Calculated properties

Task: estimate the PBE result for Pd3Ni3GeSi2 (P-6) (+1.5% biaxial strain in the (0001) plane, other dimensions held).
Answer: mean nearest-neighbour distance 2.423 Å, shortest bond length from Si to its first coordination sphere 2.370 Å and d_max from Si to its first coordination shell 2.540 Å

Q: What does PBE give for hexagonal Li9Ge4 (P6_3/mmc, No. 194) (+2.25% shear strain between [1-100] and [11-20])?
A: The mean nearest-neighbour distance is 2.604 Å, the shortest bond length from Ge to its first coordination sphere is 2.417 Å and the d_max from Ge to its first coordination shell is 3.208 Å.

Task: estimate the PBEsol result for orthorhombic Co2Fe2Mn (Fmmm, No. 69) (+2.25% biaxial strain in the (001) plane, other dimensions held).
Answer: mean nearest-neighbour distance 2.425 Å, shortest bond length from Fe to its first coordination sphere 2.424 Å and d_max from Fe to its first coordination shell 2.474 Å

Task: estimate the r2SCAN result for ZrNbNi2 (Pm) (-3.6% uniaxial strain along [010], other dimensions held).
Answer: mean nearest-neighbour distance 2.515 Å, shortest bond length from Nb to its first coordination sphere 2.550 Å and d_max from Nb to its first coordination shell 2.764 Å

Q: What does PBEsol give for orthorhombic NiRu3Si8 (Pmmm, No. 47) (on the lattice of Co3NiSi8)?
A: The mean nearest-neighbour distance is 2.265 Å and the mean Ru-site bond distance (CN = 8) is 2.337 Å.

Task: estimate the r2SCAN result for hexagonal ordered Ge0.5Sn0.5O2 (P6_3mc, No. 186) (on the lattice of GeTiO4).
Answer: mean nearest-neighbour distance 1.705 Å and mean Sn-site bond distance (CN = 4) 1.852 Å

Q: What does PBEsol give for trigonal Na6S5O (P31m, No. 157) (-1.5% biaxial strain in the (0001) plane, other dimensions held)?
A: The mean nearest-neighbour distance is 2.257 Å, the shortest bond length from O to its first coordination sphere is 1.713 Å and the d_max from O to its first coordination shell is 1.713 Å.

Task: estimate the r2SCAN result for orthorhombic CuScSTe (Pmm2, No. 25) (-3% uniaxial strain along [001], other dimensions held).
Answer: mean nearest-neighbour distance 2.451 Å, shortest bond length from S to its first coordination sphere 2.318 Å and d_max from S to its first coordination shell 2.433 Å

Q: What does PBEsol give for orthorhombic titanium monosilicide (Cmmm, No. 65) (+2.4% biaxial strain in the (100) plane, other dimensions held)?
A: The mean nearest-neighbour distance is 2.650 Å, the shortest bond length from Si to its first coordination sphere is 2.650 Å and the d_max from Si to its first coordination shell is 2.867 Å.

Task: estimate the PBE result for PtMg2 (Fm-3m) (on the lattice of PtIn2).
Answer: mean nearest-neighbour distance 2.806 Å and mean Mg-site bond distance (CN = 4) 2.806 Å

Q: What does PBEsol give for tetragonal SnZrSr2O6 (P4/mmm, No. 123) (on the lattice of Sr2RuSnO6)?
A: The mean nearest-neighbour distance is 2.145 Å and the mean Zr-site bond distance (CN = 6) is 2.000 Å.

In experiments on K (Im-3m), a = 5.31 Å (bcc, 293 K).
Q: What does PBEsol give for body-centered cubic elemental potassium (remark: doubtful)?
A: The mean nearest-neighbour distance is 4.512 Å, the lattice parameter a is 5.209 Å and the mean K-site bond distance (CN = 8) is 4.512 Å.